Calculated properties

| Crystal | Symmetry | Case | Functional | Remark | Equilibrium activation energy for diffusion by the Os vacancy mechanism, relative to its most stable site (Os-rich limit) [eV] | Equilibrium activation energy Q for diffusion via Al vacancies in the Os-rich limit, measured from its lowest-energy site [eV] | Equilibrium activation energy Q for diffusion via Os vacancies in the Al-rich limit, measured from its lowest-energy site [eV] | Equilibrium activation energy for diffusion by the Al vacancy mechanism, relative to its most stable site (Al-rich limit) [eV] |
|---|---|---|---|---|---|---|---|---|
| OsAl | #221 | indium impurity atoms dissolved, element-rich limits at μi = μi(pure element) or where a vacancy formation energy reaches zero, other compounds neglected | RPBE on r2SCAN geometries | the same calculation in r2SCAN missed its lab check; this route is in doubt | 3.89 | 5.95 | 3.17 | 8.13 |